DFT results

Calculations on Ga-site Mn complexed with a Ga-site vacancy in GaN (charge +1, spin 2, about C1 symmetry, nucleus: Ga with 4 N at 1.93 to 1.97 Å, 6.1 Å from the atom with the most spin) with PBEsol on HSE06 geometries (remark: a state with opposed spins is lower; the ground state is unsure) yield a ⁶⁹Ga nuclear quadrupole coupling eQV_zz/h of 13.8 MHz and a ∫(ρ↑ − ρ↓) dV over the atom's Voronoi cell of -0.003 electrons.
Calculations on Ga-site Sr in monoclinic Ga$_2$O$_3$ (charge 0, spin 1/2, on the Ga site with 6 O at a mean 2.00 Å, about C1 symmetry, nucleus: Ga with 4 O at 1.81 to 1.90 Å, 1.9 Å from the atom with the most spin) with PBEsol on HSE06 geometries (remark: a lower, rearranged state exists) yield a ⁶⁹Ga nuclear quadrupole coupling eQV_zz/h of 21.3 MHz and a ∫(ρ↑ − ρ↓) dV over the atom's Voronoi cell of -0.002 electrons.